When the (010) surface of BaSeS (space group Cc) (9.9 Å film) is calculated with PBEsol (remark: doubtful: it includes the strain energy of another functional's geometry), the surface formation energy is 0.55 J/m².